{"compound": "cubic boron antimonide", "system": "substitutional Be impurity at the B site (BeB), 1 in 16", "method": "SevenNet-l3i5 (machine-learned potential)", "substitution energy [eV]": -0.5}
{"compound": "Na3As-type trilithium phosphide", "system": "substitutional As impurity at the P site (AsP), under +2% of biaxial strain in the (0001) plane, 1 in 18", "method": "r²SCAN", "remark": "doubtful: it includes the strain energy of another functional's geometry", "substitution energy [eV]": -0.1}
{"compound": "Al3 As2 Ga1 P1 Sb1", "space_group": "Pm", "system": "substitutional Mg impurity at the Ga site (MgGa), 1 in 4", "method": "GGA-PBEsol", "remark": "doubtful", "substitution energy [eV]": 0.3}
{"compound": "Mo1 S2 Se2 Ta1", "space_group": "P-6m2", "system": "substitutional P impurity at the S site (PS), 1 in 8", "method": "LDA", "remark": "doubtful: it includes the strain energy of another functional's geometry", "substitution energy [eV]": 2.2}
{"compound": "AgCdVO4 (silver cadmium vanadium oxide)", "space_group": "Pnma", "system": "substitutional Cu impurity at the Ag site (Cu_Ag), 1 in 4", "method": "WC", "remark": "doubtful: it includes the strain energy of another functional's geometry", "substitution energy [eV]": 0.0}
{"compound": "Al2 As3 Ga2 Sb1", "space_group": "Pmm2", "system": "substitutional Ge impurity at the Sb site (GeSb), 1 in 4", "method": "PET-OMat-S (machine-learned potential)", "substitution energy [eV]": 0.5}
{"compound": "elemental silicon", "system": "substitutional B dopant (BSi), 1 in 32", "method": "GGA-PBE", "substitution energy [eV]": 0.7}
{"compound": "InGaAl2N4 (indium gallium aluminum nitride)", "space_group": "Cm", "system": "substitutional Mg impurity at the Al site (MgAl) (site 2 of 4), 1 in 8", "method": "GGA-PBEsol", "substitution energy [eV]": 2.9}
{"compound": "Al4 As4 Ga1 P1", "space_group": "R3m", "system": "substitutional Ge impurity at the As site (GeAs) (site 2 of 4), 1 in 16", "method": "MACE-MPA-0 (machine-learned potential)", "substitution energy [eV]": 1.2}
{"compound": "Sc2InAl2N5 (scandium indium aluminum nitride)", "space_group": "R3m", "system": "substitutional Pb impurity at the In site (PbIn), 1 in 4", "method": "r²SCAN+rVV10+SOC", "remark": "doubtful: it includes the strain energy of another functional's geometry", "substitution energy [eV]": 3.4}
{"compound": "Al4PAs3", "space_group": "R3m", "system": "Se substituting for P, 1 in 4", "method": "WC", "remark": "doubtful: it includes the strain energy of another functional's geometry", "substitution energy [eV]": 0.5}
{"compound": "Ga2AlAs3", "space_group": "Imm2", "system": "Te substituting for As (next to 2 Al and 2 Ga), 1 in 15", "method": "revPBE+D3(BJ)", "remark": "doubtful: it includes the strain energy of another functional's geometry", "substitution energy [eV]": 0.9}
{"compound": "PbCdTe2 (lead cadmium telluride)", "space_group": "R3m", "system": "substitutional Au impurity at the Cd site (AuCd), 1 in 7", "method": "LDA", "remark": "doubtful: it includes the strain energy of another functional's geometry", "substitution energy [eV]": 0.9}
{"compound": "Br1 Cl1 Na6 O2", "space_group": "Fm-3m", "system": "substitutional Se impurity at the Br site (SeBr), 1 in 4", "method": "WC", "remark": "doubtful: it includes the strain energy of another functional's geometry", "substitution energy [eV]": 2.1}
{"compound": "Ga2Al4As2PSb3", "space_group": "Pm", "system": "Si substituting for Ga (next to 1 As, 1 P and 2 Sb), 1 in 4", "method": "MACE-MPA-0 (machine-learned potential)", "substitution energy [eV]": 0.8}
{"compound": "palladium", "system": "substitutional Pt dopant (PtPd), 1 in 27", "method": "SevenNet-0 (machine-learned potential)", "substitution energy [eV]": -0.1}